Computed values

When AgRh7 (Fm-3m, No. 225) is calculated with r2SCAN meta-GGA, the K_0 is 251 GPa.

When K2O6RuSc (Fm-3m, No. 225) is calculated with DFT (PBEsol), the K_0 is 144 GPa.

We ran DFT (PBEsol) on CoPdNi4 (C2/m) and found that its K_0 is 224 GPa.

We ran PET-MAD-S 1.6 (machine-learned potential) on Al4AsAu3Ba2 (P-4m2, No. 115) and found that its K_0 is 69 GPa.

When AtLa3O4 (P4/mmm, No. 123) is calculated with PET-MAD-S 1.6 (machine-learned potential), the K_0 is 50 GPa.

We ran SevenNet-0+D3(BJ) (machine-learned potential) on Be2Cd3Se5 (Imm2, No. 44) and found that its K_0 is 53 GPa.

When AgF6PtTl (P312, No. 149) is calculated with r2SCAN meta-GGA, the K_0 is 26 GPa.

We ran MACE-MPA-0 (machine-learned potential) on Fe3CoPt2Ni2 (Pmmm) and found that its K_0 is 208 GPa.

When Al6Ba4O12Se (I-43m, No. 217) is calculated with MACE-MPA-0 (machine-learned potential), the K_0 is 71 GPa.

We ran PET-OMAD-S (machine-learned potential) on Hf4TeS (P-6m2) (P-6m2 order with 50% unlike pairs) and found that its K_0 is 115 GPa.

We ran MACE-MPA-0 (machine-learned potential) on CoPd2Sn4 (C2/m, No. 12) and found that its K_0 is 71 GPa.

We ran HSE06 hybrid DFT on ClF3H2K6 (Cm, No. 8) and found that its K_0 is 21 GPa.